Computed values

[DD-r²SCAN] indium(III) phosphide, Mn substitutional on In (MnIn), net spin moment: 4 μB for charge 0, 5 μB for charge -1 (remark: depends on the cell's size; such barriers missed their lab check, and real ones can be far lower): Marcus barrier height for hole trapping at the defect with charge -1 = 0.12 eV
[r²SCAN] 4H-SiC [P63mc], Fe on Si's site, on the hexagonal site of Si, net spin 3 μB at charge +1 and 4 μB at charge 0 (remark: the spin is unsure; a lower electronic state was found; the carrier changes its orbital on the way; such barriers missed their lab check, and real ones can be far lower): Marcus barrier height for hole trapping at the defect with charge 0 = 0.01 eV
[DD-r²SCAN] silicon, Zn on a lattice site neighboring Sn on a lattice site (ZnSi–SnSi), net spin moment: 0 μB for charge 0, 1 μB for charge -1 (remark: such barriers missed their lab check, and real ones can be far lower): Marcus electron-capture barrier, q = 0 = 1.16 eV, Marcus barrier height for hole trapping at the defect with charge -1 = 0.28 eV
[HISS] aluminum nitride, W substitutional on Al (WAl), net spin moment: 2 μB for charge +1, 3 μB for charge 0 (remark: the spin is unsure; the carrier changes its orbital on the way; such barriers missed their lab check, and real ones can be far lower): Marcus electron-capture barrier, q = +1 = 0.26 eV
[DD-r²SCAN] β-gallium(III) oxide [C2/m, no. 12], vanadium substitutional on Ga, at the Ga site with 6 O neighbors (average distance 2.00 Å), spin moment 0 μB in the +2 charge state and 1 μB in the +1 charge state, with the +2 charge state in a metastable structure (remark: such barriers missed their lab check, and real ones can be far lower): Marcus electron-capture barrier, q = +2 = 1.66 eV
[HSE06] m-hafnia, O vacancy defect neighboring a Si substitutional on Hf (VO–SiHf), at the O site with 3 Hf neighbors (average distance 2.08 Å), spin moment 0 μB in the -2 charge state and 1 μB in the -3 charge state, with the -3 charge state in a metastable structure (remark: it has rearranged away from the named sites; one charge is never the lowest (negative U); from an extrapolated curve; such barriers missed their lab check, and real ones can be far lower): Marcus electron-capture barrier, q = -2 = 0.14 eV
[DD-r²SCAN] baddeleyite (zirconium dioxide), Pd substitutional on Zr (PdZr), net spin moment: 0 μB for charge 0, 1 μB for charge -1 (remark: such barriers missed their lab check, and real ones can be far lower): Marcus electron-capture barrier, q = 0 = 1.00 eV
[DD-r²SCAN] zinc-blende GaAs [F-43m], vacancy of As next to interstitial H, net spin 0 μB at charge +2 and 1 μB at charge +1, in a metastable form at charge +1 (remark: one charge is never the lowest (negative U); such barriers missed their lab check, and real ones can be far lower): Marcus barrier height for hole trapping at the defect with charge +1 = 0.03 eV
[HSE06] wurtzite GaN [P63mc], B on Ga's site next to a vacancy of N, net spin 0 μB at charge +3 and 1 μB at charge +2 (remark: one charge is never the lowest (negative U); such barriers missed their lab check, and real ones can be far lower): Marcus electron-capture barrier, q = +3 = 0.42 eV, classical thermal barrier for hole capture from the 1D configuration-coordinate model, starting charge state +2 = 0.00 eV, Marcus barrier height for hole trapping at the defect with charge +2 = 0.00 eV
[DD-r²SCAN] IGZO [P2/m, no. 10], In vacancy defect neighboring a Mg substitutional on Zn (VIn–MgZn), cation-ordered model, 6-fold O-coordinated In site, mean neighbour distance 2.19 Å, spin moment 2 μB at charge -1 and 1 μB at charge -2 (remark: the same atoms are lower as another defect; such barriers missed their lab check, and real ones can be far lower): Marcus electron-capture barrier, q = -1 = 0.14 eV, Marcus barrier height for hole trapping at the defect with charge -2 = 0.12 eV
[r²SCAN] hexagonal lanthana, Ni substitutional on La (NiLa), net spin moment: 3 μB for charge 0, 2 μB for charge -1 (remark: the carrier changes its orbital on the way; such barriers missed their lab check, and real ones can be far lower): Marcus electron-capture barrier, q = 0 = 0.68 eV
[HSE06] HfZrO4 [Pc], Ge on Hf's site, net spin 0 μB at charge 0 and 1 μB at charge -1 (remark: one charge is never the lowest (negative U); one vibration describes it poorly; the host also self-traps holes; from an extrapolated curve; such barriers missed their lab check, and real ones can be far lower): Marcus barrier height for hole trapping at the defect with charge -1 = 0.76 eV
[DD-r²SCAN] alpha-quartz silicon dioxide [P3_221, no. 154], H interstitial neighboring a Sn substitutional on Si (H_i–Sn_Si), net spin moment: 0 μB for charge +1, 1 μB for charge 0 (remark: one vibration describes it poorly; such barriers missed their lab check, and real ones can be far lower): Marcus barrier height for hole trapping at the defect with charge 0 = 1.47 eV
[HISS] bixbyite indium(III) oxide [Ia-3, no. 206], O vacancy defect neighboring a Sn substitutional on In (VO–SnIn), In site type: 6 × O at mean 2.19 Å, spin polarization 1 μB at q = +2 and 0 μB at q = +1 (remark: one charge is never the lowest (negative U); the pair isn't bound at some charges; the host also self-traps holes; from an extrapolated curve; such barriers missed their lab check, and real ones can be far lower): Marcus barrier height for hole trapping at the defect with charge +1 = 0.81 eV
[HSE06] gallium(III) phosphide, P vacancy defect (VP), net spin moment: 1 μB for charge -2, 0 μB for charge -3 (remark: one charge is never the lowest (negative U); the same atoms are lower as another defect; other motions may carry the capture; the carrier changes its orbital on the way; such barriers missed their lab check, and real ones can be far lower): Marcus barrier height for hole trapping at the defect with charge -3 = 1.42 eV